Simulation summary

[DFT-PBEsol] rock-salt NbC in Fm-3m, +2.25% biaxial strain in the (001) plane: calculated band gap = 0.00 eV; vs lab value: unstrained NbC (NaCl type, Fm-3m): band gap 0 eV (a metal, no gap)
[PET-OMat-S (machine-learned potential)] NbTi3O8 in Immm, #71: shear modulus (Hill average) = 97.58 GPa, Young's modulus (Hill average) = 253.1 GPa